vdW-DF predicts that a (001) film of NaP (thickness ≈ 10 Å, K substituted for the outermost Na) (remark: doubtful: the pseudopotential, basis or grid may have caused an error) has a calculated direct gap E_g,dir of 1.115 eV. GGA-PBEsol gives Mg3Y4Co2 in P2/m an average DOS within approximately ±0.4 eV of the Fermi level of 0.924 states/eV per atom. CAM-B3LYP predicts that a neutral Se vacancy in MgIn2Se4 in Fd-3m (28-atom cell) has a calculated largest spacing between adjacent energy levels near the Fermi level of 4.067 eV and a calculated gap between the highest occupied and lowest unoccupied levels of 4.067 eV. GGA-PBEsol predicts that LaCrCl₅F in I4mm has a cell volume per atom of 29.3 Å3/atom. r2SCAN meta-GGA predicts that a Mo-on-Mn substitution (Mo_Mn) in MnAgIn₂Te₄ in I4̄2m (on 1 of 4 sublattice sites) has a substitution energy of 2.61 eV. MACE-MPA-0 (machine-learned potential) predicts that a Pb-on-Sb substitution (Pb_Sb) in SbTeSe in C2/m (on 1 of 12 sublattice sites) has a substitution energy of -0.19 eV. r²SCAN+D3(BJ)-ATM gives a neutral Ta vacancy (V_Ta) in Ta₃Pt in Pm3̄n (in the tantalum-rich limit, using a cell of 32 atoms) (remark: doubtful: it includes the strain energy of another functional's geometry) a formation enthalpy of 2.44 eV. r²SCAN+rVV10 gives a sheet of Mo₃S₃SeTe₂ in Cm (1L) a m_h* (harmonic average over directions) of 0.834 mₑ. r²SCAN+rVV10 gives Co substituting for Fe in LiFeAl2O6 in C2/m (1 in 5) (remark: not the ground state; doubtful: the cell isn't fully relaxed) a total magnetic moment per cell of 14 Bohr magnetons and a maximum site-projected spin moment of 2.554 Bohr magnetons. GGA-PBEsol gives a Ga-on-Ge substitution (Ga_Ge) (5-fold site) in Ca₂Zn₄AlGe₃ in P4̄m2 (on 1 of 12 sublattice sites) an average DOS within approximately ±0.4 eV of the Fermi level of 0.207 states/eV per atom. LAK predicts that a S-on-Sb substitution (S_Sb) in zinc-blende GaSb (on 1 of 16 sublattice sites) (remark: doubtful: it includes the strain energy of another functional's geometry) has a substitution energy of 0.24 eV. GGA-PBEsol gives the (100) surface of PtSnTe in Pca21 (9.7 Å film) a vacuum work function of 4.57 eV. vdW-DF2 predicts that the neutral Ga self-interstitial (Gaᵢ) in Ca₂ZnGa₃Al₄ in P4̄m2 (30-atom simulation cell) has an average DOS within approximately ±0.4 eV of the Fermi level of 0.290 states/eV per atom. r²SCAN+rVV10 gives VN in I4₁md a calculated gap between the highest occupied and lowest unoccupied levels of 0.096 eV. r2SCAN meta-GGA gives the (100) surface of MoNiSi in Pnma (11.9 Å film) a γ_surf of 3.03 J m-2. GGA-PBEsol predicts that ordered Cs₂BaCl₂I₀.₅Br₁.₅ in Amm2 has a cell volume per atom of 45.3 Å3/atom. rev-vdW-DF2 gives a (110)-oriented surface of ordered SrMg₀.₅Zn₀.₅ in P4/mmm (5.5 Å thin film) (remark: doubtful) an average DOS within approximately ±0.2 eV of the Fermi level of 0.850 states/eV per atom. GGA-PBEsol predicts that Cs5CuAs2 in R-3m has an average electron effective mass of 0.42 mₑ. DFT-LDA gives a (101)-oriented surface of Y₅RuIr₄ in P4/mmm (13.3 Å thin film) (remark: doubtful: it includes the strain energy of another functional's geometry) a γ_surf of 2.36 J m-2. r2SCAN meta-GGA gives BaRh₂Sn in P6₃/mmc a unit-cell parameter a of 4.569 Å, a lattice parameter c of 11.20 Å, a mass per unit volume of 7.576 g/cc, an average nearest-neighbor distance of 2.791 Å and a shortest nearest-neighbor distance of 2.664 Å. r2SCAN meta-GGA predicts that a (110) film of IrCoCuAl (thickness ≈ 8 Å, Ni substituted for the outermost Al) has a vacuum work function of 4.79 eV. HSE06 hybrid DFT predicts that a (100)-oriented surface of Ti₆RuFe in I4/mmm (6.3 Å thin film) has an average DOS within approximately ±0.2 eV of the Fermi level of 0.763 states/eV per atom. optB88-vdW predicts that a (112̄0)-oriented surface of SrIrCuZn in R3m (4.3 Å thin film) (remark: doubtful: it includes the strain energy of another functional's geometry) has a γ_surf of 1.08 J m-2. GGA-PBEsol predicts that a neutral Cu vacancy (V_Cu) (site 1 of 5) in Co₂NiCu₅ in Pmm2 (32-site supercell, all Δμ = 0 relative to the elemental phases) has a formation enthalpy of 1.27 eV. HSE06 hybrid DFT gives a Ni-on-Mn substitution (Ni_Mn) in Mn₂CoB₂ in Cmmm (12.5% Ni doping) an average DOS within approximately ±0.4 eV of the Fermi level of 0.248 states/eV per atom, a near-E_F spin polarization of 17.96 %, a total magnetic moment per cell of 27.18 Bohr magnetons and a maximum site-projected spin moment of 3.054 Bohr magnetons. HISS gives a Rh-on-Ca substitution (Rh_Ca) in cubic CaSiO₃ perovskite in Pm3̄m (on 1 of 8 sublattice sites) (remark: doubtful) a calculated largest spacing between adjacent energy levels near the Fermi level of 4.074 eV. PET-OMat-S (machine-learned potential) gives Ru₂Rh₂NiAl₅ in P4mm a ΔH_f of -0.85 eV/atom. r²SCAN+D3(BJ) gives a (100)-oriented surface of Ti₅Zn₂Al in I4/mmm (5.9 Å thin film) an average DOS within approximately ±0.2 eV of the Fermi level of 1.318 states/eV per atom. r²SCAN-L gives L12 TiAl₃ an average DOS within approximately ±0.2 eV of the Fermi level of 0.578 states/eV per atom and a mean Fermi speed of 5.163 10⁵ m/s. BLYP gives a (100)-oriented surface of Fe₂Ni in Pnma (10.0 Å thin film) a magnetic moment of 2.02 μB per atom. r2SCAN meta-GGA gives a Cd-on-Al substitution (Cd_Al) in AlSb in Pa3̄ (on 1 of 16 sublattice sites) a unit-cell parameter a of 7.578 Å, a ⟨d⟩ from the doped site to its 4 NNs of 2.828 Å and a per-atom volume change ΔV/V_0 of 0.471 %. HISS predicts that a (010)-oriented surface of LaCu₂F₆ in C2/m (6.1 Å thin film) has an ionization potential (IP) of 5.40 eV.